First-principles data

rev-vdW-DF2//r2SCAN+rVV10 predicts that the etch step (*O)SiF3 + CF4(g) → *OCF3 + SiF4(g) (CF4 breaking the last Si-O back bond; once the site has reacted with 1 HF) on OH-terminated α-quartz SiO2(0001) (geminal silanols, 9.7 OH/nm²) (1.44 nm² cell) (remark: not checked against measurements) has an energy of the separated products relative to the separated reactants of 0.06 eV. HSE06 on r2SCAN geometries gives an O atom (bonded to 1 In, 1 Ga and 1 Zn; 3.92 Å from the defect) at interstitial H (charge +1; as a hydroxyl; nearest metals Zn at 2.4 Å, In at 2.5 Å, In at 2.7 Å, In at 2.7 Å and Zn at 3.6 Å) in a-InGaZnO4 at a low density of 5.24 g/cm³ (remark: such values missed their lab check; a learned potential made the glass) a ¹⁷O quadrupole coupling C_Q (eQV_zz/h) of 5.02 MHz. PBE0-D3(BJ)//ωB97X-D3(BJ) gives Cl atom elimination from CFClBrI upon gas-phase electron capture to leave the CFBrI⁻ anion (remark: not checked against measurements) a minimum energy thermochemically required for the reaction at 0 K of 0.78 eV. ωB97X-D3(BJ) predicts that gaseous BF(OH)2⁺ (doublet, cation of: fluorodihydroxyborane) has an E_ZPE of 0.894 eV, a lowest harmonic frequency of 178 1/cm and a highest harmonic frequency of 3680 1/cm. harmonic transition-state theory on rev-vdW-DF2 gives the decomposition of surface-bound RhCl(PF3)2 to surface-bound Rh(PF3)2 and Cl on Rh(111) with 3.8 coadsorbed NH per nm² (1.57 nm² cell) (remark: this method missed its lab check on clean surfaces' barriers; may be too fast, as any rise to the separated fragments isn't counted) a log10 of the reactive uptake coefficient at 300 °C, excluding site blocking by the layer of 0.0. rev-vdW-DF2//r2SCAN+rVV10 predicts that the reaction BuPO3H2 → PC4H10O3* + H* (BuPO3H2 = butylphosphonic acid) on amorphous HfO2 surface with an OH density of 6.7 nm⁻² (1.19 nm² cell) (remark: not checked against measurements; one patch of a glass that a learned potential made) has a final-state energy with products adsorbed, relative to reactants at infinite separation of -2.15 eV. RPBE gives ruthenium [P6_3/mmc] (in tension along [10-11], other stresses relaxed) (remark: not checked against measurements) a critical engineering strain ε_c at peak tensile stress of 9.6 %. PBEsol predicts that C_i in bcc Mo at the asymmetric Σ75 GB (3 -4 0)/(2 -11 10), 52.2° (site ranked 42 of 140 from the most stable by a learned potential, 0.67 solute atoms per nm²) (remark: not checked against measurements) has an E_seg relative to the most stable site in bulk Mo (negative if bound) of -1.45 eV. r2SCAN predicts that cleavage through a sheet of Sb on Si sites in the (111) plane of Si [Fd-3m] (1.95 Sb per nm² or 1 per 4 primitive cells of the plane, neutral cell, cut between atomic planes 2.36 Å apart) has a largest local moment μ_max for a cleavage gap opened by 0.9 Å without relaxation of 0.11 Bohr magnetons, a largest local moment μ_max for a cleavage gap opened by 1.4 Å without relaxation of 0.19 Bohr magnetons, a largest local moment μ_max for a cleavage gap opened by 2.2 Å without relaxation of 0.25 Bohr magnetons and a largest site magnetic moment with the two halves moved rigidly far apart of 0.26 Bohr magnetons. rev-vdW-DF2 on r2SCAN+rVV10 geometries predicts that the reaction Si-O + H2O → Si-OH + H-O of one molecule with one Si-O bond in amorphous Si2N2O (at one 1.61 Å bond picked as typical, with the attacked Si bonded to 3 O and 1 N, and the leaving O to 2 Si at an angle of 122° to the bond) (remark: not checked against measurements; a learned potential made the glass) has an initial-state energy (molecule next to the bond) referenced to the free gas and the bare glass of -0.10 eV. PBEsol on r2SCAN+rVV10 geometries predicts that perovskite SrTiO3:In,Ta (1 In_Ti + 1 Ta_Ti per 8 f.u.) (lowest arrangement found, stress-free, space group P1, pseudocubic axes a ≤ b ≤ c) (remark: not checked against measurements; functionals give different space groups) has an average strontium Born charge along a of 2.56 e, a bb component of the Born effective charge tensor averaged over Sr sites of 2.56 e, a mean cc component of the Born effective charge tensor of Sr of 2.53 e, an average titanium Born charge along a of 6.64 e, a bb component of the Born effective charge tensor averaged over Ti sites of 6.61 e and a mean cc component of the Born effective charge tensor of Ti of 6.35 e. ωB97M-V//PBE0-D3(BJ) predicts that the gas-phase reaction NbCl2 → NbCl + Cl (remark: not checked against measurements) has an enthalpy of bond dissociation at 298 K of 489.4 kJ mol⁻¹, a Δ_rG (298 K, 1 bar) of 454 kJ mol⁻¹, a Δ_rG (500 K, 1 bar) of 429 kJ mol⁻¹ and a Δ_rG (700 K, 1 bar) of 403 kJ mol⁻¹. PBEsol on r2SCAN geometries gives Pt diffusion via vacancies in nickel monoaluminide [Pm-3m] (on Al's site, paired with a vacancy of Al) (remark: not checked against measurements; an upper bound; activation energies built on it missed their lab check) a migration barrier in all three dimensions of 2.30 eV and an energy of the highest solute–vacancy exchange transition state above the lowest-energy solute–vacancy pair of 1.22 eV. r2SCAN gives substitutional N on the O site in amorphous In-Zn-O (In:Zn = 1:2) (at an O site originally bonded to Zn at 1.93 Å, Zn at 2.07 Å, Zn at 2.07 Å, Zn at 2.15 Å, Zn at 2.16 Å) (remark: a learned potential made the glass; not checked against measurements, and a related check on crystals missed; a single hole may be bound too weakly; one site in one model) an effective electron–electron correlation energy U of 0.27 eV. B2GP-PLYP-D3(BJ)//ωB97X-D3(BJ) predicts that gaseous SiF2(NH3) (name: amminedifluorosilicon) (remark: not checked against measurements; the ion is at best metastable; a dipole-bound anion wouldn't show in this basis) has an adiabatic EA (anion relaxes to weakly associated fragments) of -0.12 eV. r2SCAN+SOC + Boltzmann transport with a constant mean free path gives TaNiB2 [Pnma] (r2SCAN structure, axes b < a < c) (remark: not checked against measurements) a three-axis average of the transverse orbital MR at a field-mean free path product of 100 T nm of 2.5 %, a three-axis average of the transverse orbital MR at a field-mean free path product of 1000 T nm of 53 %, an orbital LMR at B × MFP = 100 T nm (mean of three axes) of 0.47 % and an orbital LMR at B × MFP = 1000 T nm (mean of three axes) of 8.8 %.